| Crystal | Case | Functional | Remark | Mean length of the stretching bonds [Å] |
|---|---|---|---|---|
| (101) surface of α-cristobalite SiO₂ with 4.9 NH₂ groups per nm² | band of the antisymmetric C-H stretch of CH3 bonded to Si (6 modes per cell) at the reacting site after the step N-H* + SiMe3(NMe2) → N-SiMe3* + HNMe2, simulation cell of 1.6 nm² | rev-vdW-DF2 | one of several forms of this termination; the product may have lower forms | 1.103 |